Computed values

When the (001) facet of TaNi (No. 129) (film thickness 17.3 Å) is calculated with HSE, the density of states within about 0.2 eV of the Fermi level is 0.427 states/eV per atom.

We ran r²SCAN+SOC on the (100) facet of HfTi₂Ga₂ (No. 127) (film thickness 7.2 Å) and found that its theoretical band gap is 0.00 eV.

We ran HSE on Bi_Se (next to 3 Ba, 1 Ca and 2 Sn) in Ba₂CaSnSe₄ (No. 10) (site fraction 1/16) and found that its theoretical widest gap near the Fermi level is 1.363 eV, its theoretical gap between filled and empty levels is 0.372 eV, its net spin moment of the cell is 1 μB and its largest spin moment on one atom is 0.246 μB.

When the (001) surface of MnFe2 (Fmmm) (11.9 Å film) is calculated with GGA-PBEsol, the magnetic moment is 1.71 μB/atom.

When Lu₆IrTe₂ (No. 189) is calculated with HSE, the volume is 25.5 Å³/atom.

When Hg_Au in CaAu₂In (No. 225) (site fraction 1/16) is calculated with DFT-LDA (remark: doubtful: it includes the strain energy of another functional's geometry), the substitution energy is 0.11 eV.

When LaFeAl₂O₆ (No. 146) is calculated with DSH (remark: not the ground state), the theoretical widest gap near the Fermi level is 5.682 eV, the theoretical gap between filled and empty levels is 5.682 eV and the largest spin moment on one atom is 4.374 μB.

We ran MS-B86bl on Hf_W (15-fold site) in pentatungsten trisilicide (No. 15) (site fraction 1/20) (remark: doubtful: it includes the strain energy of another functional's geometry) and found that its substitution energy is -1.21 eV.

When La₄Al₃Ga (No. 12) is calculated with DFT-LDA, the theoretical band gap is 0.00 eV.

When In_Se⁰ (site 1 of 3) in In₄Se₃S (No. 160) (relative to the pure elements, supercell of 32 atoms) is calculated with HSE06+D3(BJ) (remark: doubtful: it includes the strain energy of another functional's geometry), the formation energy is 3.44 eV.

When NbMn4P2 (P42/mnm) is calculated with GGA-PBEsol, the volume is 11.5 Å³/atom.

When the (001) facet of NbRhPt₃ (No. 63) (film thickness 7.7 Å) is calculated with optB86b-vdW, the work function is 5.18 eV.

When V_H⁰ in Sc₂CrH₆ (No. 225) (relative to the pure elements, supercell of 36 atoms) is calculated with SevenNet-l3i5 (machine-learned potential), the formation energy is 1.02 eV.

We ran HISS on the (112̄0) facet of BaVF₆ (No. 166) (film thickness 7.4 Å) and found that its ionization potential is 9.70 eV.

We ran PBEsol0 on Li2SrSe2 (P-3m1) and found that its theoretical widest gap near the Fermi level is 4.434 eV and its theoretical gap between filled and empty levels is 4.434 eV.

We ran r²SCAN+SOC on YGa₅Al (No. 123) and found that its density of states within about 0.4 eV of the Fermi level is 0.355 states/eV per atom.

We ran HSE on the (100) facet of K₂HgGeSe₄ (No. 121) (film thickness 4.0 Å) and found that its electron affinity is 3.08 eV.

We ran GGA-PBEsol on V_Ni⁰ (13-fold site) in Ni₆In₂N (No. 123) (relative to the pure elements, supercell of 36 atoms) and found that its formation energy is 0.75 eV.

When the (11-20) surface of Ta2TiSiC4 (P3m1) (4.9 Å film) is calculated with HISS, the theoretical smallest direct gap is 0.864 eV.

We ran r²SCAN on Se_O (next to 2 Mg and 2 V) in MgV₂O₄ (No. 74) (site fraction 1/16) and found that its lattice constant a is 6.025 Å, its lattice constant b is 6.022 Å, its lattice constant c is 8.513 Å, its mean distance from the doped site to its 4 nearest neighbours is 2.394 Å and its change in volume per atom is 5.127 %.

When Sc3Pd2Ge4 (C2/m) is calculated with r²SCAN, the lattice constant a is 10.54 Å, the lattice constant b is 4.080 Å and the lattice constant c is 7.943 Å.

When a neutral As vacancy (site 3 of 4) in Al3PAs2 (Pm) (48-atom cell, from the pure elements) is calculated with revTPSS (remark: doubtful: it includes the strain energy of another functional's geometry), the formation energy is 4.07 eV.

When the (101) facet of Mg₄HfAg₅ (No. 123) (film thickness 12.5 Å) is calculated with GGA-PBEsol, the theoretical band gap is 0.00 eV.

We ran SevenNet-0 (machine-learned potential) on the (112̄0) facet of IrCo₂Pt (No. 166) (film thickness 7.9 Å) and found that its surface energy is 2.32 J/m2.